Simulation summary

DFT (PBEsol) gives CuCdSn2Sb4 in I-4 an enthalpy of formation of 0.06 eV/atom. DFT (PBEsol) gives trigonal CsCu3S2 in P-3m1 a static dielectric constant κ of 7.3. HSE06 hybrid DFT predicts that tetragonal Pd2AuIn in P4/mmm (remark: doubtful: it includes the strain energy of another functional's geometry) has an enthalpy of formation of -0.58 eV/atom. r2SCAN meta-GGA gives rhombohedral Ca2BN2I in R-3m a theoretical electronic band gap of 3.23 eV. DFT (PBEsol) gives monoclinic SnSi3 in Cm a theoretical lowest direct band-gap energy E_dir of 0.470 eV. PET-OMat-S (machine-learned potential) predicts that rhombohedral Al2AsP in R3m has a lowest zone-centre optic mode frequency (negative when imaginary) of 60.80 cm⁻¹, a κl,avg (300 K) of 41.26 W/(m K), a 300 K lattice thermal conductivity (LTC) transverse to the c axis of 49.16 W/(m K) and a mean κ_lat of the monoisotopic crystal at T = 300 K of 41.26 W/(m K). SevenNet-0 (machine-learned potential) predicts that orthorhombic SrCaO2 in Pnma has an enthalpy of formation of -2.78 eV/atom. HSE06 hybrid DFT predicts that orthorhombic W2CoCu in Pmm2 (cell parameters taken from W2CoPt) has a theoretical electronic band gap of 0.00 eV. DFT (PBEsol) predicts that rhombohedral WTa2VC3 in R3m has a bulk modulus B0 of 305 GPa. r2SCAN meta-GGA predicts that trigonal CaInCrF6 in P312 (remark: without LO-TO splitting) has a maximum zone-center phonon frequency (no LO-TO splitting) of 507 cm⁻¹. HSE06+D3(BJ) gives rhombohedral ZrSHCl in R3m (uniaxial strain ∥ [1-100]: +1.2%) a lowest zone-centre optic mode frequency (negative when imaginary) of 194.5 cm⁻¹. DFT (PBEsol) predicts that trigonal In2Al4P3Sb3 in P3m1 ((11-20) in-plane biaxial strain of -2%) has a lowest zone-centre optic mode frequency (negative when imaginary) of 23.16 cm⁻¹. r2SCAN meta-GGA predicts that orthorhombic Sr2AgCd in Amm2 (remark: without LO-TO splitting) has a maximum zone-center phonon frequency (no LO-TO splitting) of 120 cm⁻¹. HISS+SOC predicts that BaCa in P63/mmc (on the lattice of BaSr) has a DOS within ~0.2 eV of EF of 1.339 states/eV per atom and an average band velocity magnitude at EF of 2.964 10⁵ m/s. vdW-DF3-opt1 predicts that Hf5ZrGa2N2 in Amm2 has a DOS within ~0.2 eV of EF of 0.513 states/eV per atom. HSE06 hybrid DFT predicts that CaFeBiHfO6 in R3 (remark: not the ground state) has an enthalpy of formation of -2.36 eV/atom.